We ran PBEsol on PdCo4 (space group I4/mmm) (remark: doubtful) and found that its density of states within about 0.2 eV of the Fermi level is 1.083 states/eV per atom.
We ran PW91 on rock-salt ScSb (space group Fm-3m) and found that its density of states within about 0.2 eV of the Fermi level is 0.180 states/eV per atom and its mean Fermi velocity is 6.490 10⁵ m/s.
We ran PBE on NaLaHf2Te6 (space group Amm2) and found that its density of states within about 0.2 eV of the Fermi level is 0.145 states/eV per atom.
When PdNiGe2 (space group P21/m) is calculated with PBEsol, the density of states within about 0.2 eV of the Fermi level is 0.349 states/eV per atom.
We ran LDA on TaNiGe2Si2 (space group F222) and found that its density of states within about 0.2 eV of the Fermi level is 0.594 states/eV per atom.
When ZrCo2 (space group Fd-3m) is calculated with PW91, the density of states within about 0.2 eV of the Fermi level is 1.217 states/eV per atom.
We ran RPBE on ordered W0.4Mo0.6 (space group Fmmm) and found that its density of states within about 0.2 eV of the Fermi level is 0.539 states/eV per atom.
We ran PBEsol on PdS (space group Fm-3m) and found that its density of states within about 0.2 eV of the Fermi level is 0.580 states/eV per atom and its mean Fermi velocity is 8.699 10⁵ m/s.
When Co2ZrSnH6 (space group Amm2) (FM ordering) is calculated with PBE, the density of states within about 0.2 eV of the Fermi level is 0.464 states/eV per atom and the spin polarisation near the Fermi level is -3.95 %.
We ran PBE on ordered Hf0.5Zr0.5NbSi2 (space group Pmmm) (P = 6 GPa) and found that its density of states within about 0.2 eV of the Fermi level is 0.490 states/eV per atom.
We ran LDA on CrNbN2 (space group R-3m) and found that its density of states within about 0.2 eV of the Fermi level is 0.535 states/eV per atom, its mean Fermi velocity is 4.836 10⁵ m/s, its spin polarisation near the Fermi level is -3.37 % and its largest spin moment on one atom is 1.843 μB.
We ran WC on GaN (space group Fm-3m) (on the lattice of ScN) (remark: doubtful) and found that its density of states within about 0.2 eV of the Fermi level is 0.107 states/eV per atom.
We ran PBE on NdGeSi (space group Imma) (-3% biaxial strain in the (001) plane) (remark: doubtful) and found that its density of states within about 0.2 eV of the Fermi level is 1.248 states/eV per atom, its spin polarisation near the Fermi level is 65.64 % and its energy relative to the unstrained cell is 5.899 meV/atom.
When NaCuF2 (space group P4/mmm) is calculated with WC (remark: doubtful), the density of states within about 0.2 eV of the Fermi level is 0.232 states/eV per atom.
We ran TPSS on Pb2ZrRuO6 (space group I4mm) and found that its density of states within about 0.2 eV of the Fermi level is 0.267 states/eV per atom, its spin polarisation near the Fermi level is -98.22 % and its largest spin moment on one atom is 1.385 μB.
We ran PBEsol on TiBiFe2O6 (space group R3) (-1% biaxial strain parallel to (11-20)) and found that its density of states within about 0.2 eV of the Fermi level is 0.767 states/eV per atom, its spin polarisation near the Fermi level is 17.53 %, its largest spin moment on one atom is 3.520 μB, its energy relative to the unstrained cell is 1.459 meV/atom and its mean in-plane stress, positive in tension is -1.936 GPa.